Computed values

We ran DFT-r2SCAN on an In atom (bonded to 5 O; 2.85 Å from the defect) at interstitial H (charge -1; as a hydroxyl; nearest metals In at 2.4 Å, In at 2.7 Å, In at 2.7 Å, In at 2.7 Å and In at 2.8 Å) in amorphous In-Zn oxide (In:Zn = 5:1) (remark: not checked against measurements; a learned potential made the glass; it may ionize in a larger cell; metals trap two of the electrons, and in HSE06 such forms are almost never as stable as charge +1; without the cell's charged background, about 0.2 eV higher per unit of positive charge; with the core hole its sign may differ) and found that its initial-state In 1s binding-energy shift (relative to its element's mean in the defect-free film) is -0.16 eV and its initial-state In 1s binding-energy shift (relative to the same atom without the defect) is -0.18 eV.

We ran DFT-r2SCAN on an In atom (bonded to 5 O; 3.48 Å from the defect) at an O vacancy holding one H (charge +1; as H on metal; the missing O was bonded to 2 In and 2 Ga; nearest metals Ga at 1.8 Å, Ga at 2.2 Å, In at 2.3 Å, In at 2.7 Å and Ga at 3.5 Å) in amorphous In-Ga oxide (In:Ga = 1:2) (remark: not checked against measurements; a learned potential made the glass; includes a lasting rearrangement of the glass; without the cell's charged background, about 0.2 eV higher per unit of positive charge; with the core hole its sign may differ) and found that its initial-state In 1s binding-energy shift (relative to its element's mean in the defect-free film) is 0.22 eV and its initial-state In 1s binding-energy shift (relative to the same atom without the defect) is 0.28 eV.

When an In atom (bonded to 5 O; to 6 O without the defect; 2.75 Å from the defect) at an O vacancy holding one H (charge -1; as H on metal; the missing O was bonded to 1 In and 3 Ga; nearest metals Ga at 2.0 Å, Ga at 2.2 Å, Ga at 2.5 Å, In at 2.5 Å and In at 2.9 Å) in non-crystalline InGaZnO₄ is calculated with DFT-r2SCAN (remark: not checked against measurements; a learned potential made the glass; metals trap two of the electrons, and in HSE06 such forms are almost never as stable as charge +1; without the cell's charged background, about 0.2 eV higher per unit of positive charge; with the core hole its sign may differ), the initial-state In 1s binding-energy shift (relative to its element's mean in the defect-free film) is 0.17 eV and the initial-state In 1s binding-energy shift (relative to the same atom without the defect) is 0.23 eV.

When an In atom (bonded to 5 O; 2.89 Å from the defect) at interstitial H (charge -1; as a hydroxyl; nearest metals Zn at 2.4 Å, Zn at 2.4 Å, Zn at 2.5 Å, In at 2.8 Å and In at 2.9 Å) in non-crystalline In–Ga–Zn oxide with [In]:[Ga]:[Zn] = 3:1:2 is calculated with DFT-r2SCAN (remark: not checked against measurements; a learned potential made the glass; metals trap two of the electrons, and in HSE06 such forms are almost never as stable as charge +1; without the cell's charged background, about 0.2 eV higher per unit of positive charge; with the core hole its sign may differ), the initial-state In 1s binding-energy shift (relative to its element's mean in the defect-free film) is 0.00 eV and the initial-state In 1s binding-energy shift (relative to the same atom without the defect) is -0.36 eV.

When an In atom (with a share of the trapped electrons; neighbours O at 2.11, 2.22, 2.23 and 2.42 Å; nearest metal Zn at 2.56 Å; 2.94 Å from the defect) at an O vacancy holding one H (charge -1; as H on metal; the missing O was bonded to 2 In and 2 Zn; nearest metals Zn at 1.5 Å, Zn at 2.1 Å, In at 2.5 Å, In at 2.5 Å and In at 2.9 Å) in non-crystalline In–Ga–Zn oxide with [In]:[Ga]:[Zn] = 2:1:1 is calculated with DFT-r2SCAN (remark: not checked against measurements; a learned potential made the glass; it may ionize in a larger cell; metals trap two of the electrons, and in HSE06 such forms are almost never as stable as charge +1; includes a lasting rearrangement of the glass; without the cell's charged background, about 0.2 eV higher per unit of positive charge; with the core hole its sign may differ), the initial-state In 1s binding-energy shift (relative to its element's mean in the defect-free film) is 0.17 eV and the initial-state In 1s binding-energy shift (relative to the same atom without the defect) is -0.02 eV.

We ran DFT-r2SCAN on an In atom (bonded to 4 O; to 5 O without the defect; 2.42 Å from the defect) at an O vacancy (charge 0; the missing O was bonded to 3 In and 1 Ga; nearest metals Ga at 1.6 Å, In at 1.9 Å, In at 2.4 Å, In at 2.4 Å and Ga at 3.5 Å) in non-crystalline In–Ga–Zn oxide with [In]:[Ga]:[Zn] = 2:1:2 (remark: not checked against measurements; a learned potential made the glass; with the core hole its sign may differ) and found that its initial-state In 1s binding-energy shift (relative to its element's mean in the defect-free film) is 0.44 eV and its initial-state In 1s binding-energy shift (relative to the same atom without the defect) is 0.36 eV.

When an In atom (bonded to 5 O; 3.10 Å from the defect) at interstitial H (charge -1; as H on metal; nearest metals Zn at 1.7 Å, In at 1.9 Å, Zn at 2.5 Å, Ga at 3.0 Å and In at 3.1 Å) in non-crystalline In–Ga–Zn oxide with [In]:[Ga]:[Zn] = 3:1:1 is calculated with DFT-r2SCAN (remark: not checked against measurements; a learned potential made the glass; usually not the lowest form at this charge; without the cell's charged background, about 0.2 eV higher per unit of positive charge; with the core hole its sign may differ), the initial-state In 1s binding-energy shift (relative to its element's mean in the defect-free film) is -0.03 eV and the initial-state In 1s binding-energy shift (relative to the same atom without the defect) is -0.15 eV.

When an In atom (bonded to 5 O; 3.88 Å from the defect) at an O vacancy holding one H (charge +1; as H on metal; the missing O was bonded to 3 In; nearest metals In at 2.2 Å, In at 2.2 Å, In at 2.3 Å, In at 3.8 Å and In at 3.8 Å) in non-crystalline In₂O₃ is calculated with DFT-r2SCAN (remark: not checked against measurements; a learned potential made the glass; without the cell's charged background, about 0.2 eV higher per unit of positive charge; with the core hole its sign may differ), the initial-state In 1s binding-energy shift (relative to its element's mean in the defect-free film) is -0.46 eV and the initial-state In 1s binding-energy shift (relative to the same atom without the defect) is 0.06 eV.